substrate-free Hf0.5Zr0.5O2 film with a thickness of 12 cation layers, cut parallel to the (101) plane of the polar Pca21 crystal, polar axis c, Hf and Zr in alternate planes, with 1 × (OH⁻ added on the positive face and H⁺ added on the negative face) per 37 Å² cell by LDA on r²SCAN+rVV10 geometries (remark: not checked against measurements; sensitive to the arrangement of H) → electron potential energy in vacuum outside the positive polar surface minus that outside the negative one 0.31 eV
substrate-free HfO2 film with a thickness of 8 cation layers, cut parallel to the (011) plane of the polar Pca21 crystal, polar axis c, with 1 × (Cl⁻ added on the positive face and H⁺ added on the negative face) per 37 Å² cell by LDA on r²SCAN+rVV10 geometries (remark: not checked against measurements; sensitive to the arrangement of H) → electron potential energy in vacuum outside the positive polar surface minus that outside the negative one 2.47 eV
free-standing wz-AlN(0001) (bulk space group P6_3mc, thickness of 6 cation layers), 2×2 cell, with 4 × (OH⁻ added on the positive face and H⁺ added on the negative face) per 33 Å² cell by r²SCAN on r²SCAN+rVV10 geometries (remark: not checked against measurements; unsure, as the film's gap is nearly or fully closed in r2SCAN+rVV10; sensitive to the arrangement of H) → electron potential energy in vacuum outside the positive polar surface minus that outside the negative one 2.18 eV
substrate-free ZrO2 film with a thickness of 5 cation layers, cut parallel to the (111) plane of the polar Pca21 crystal, polar axis c, with 4 HF taken up on each face per 46 Å² cell by r²SCAN on r²SCAN+rVV10 geometries (remark: not checked against measurements; some molecules are loosely bound and turn easily; sensitive to the arrangement of H) → electron potential energy in vacuum outside the positive polar surface minus that outside the negative one -2.27 eV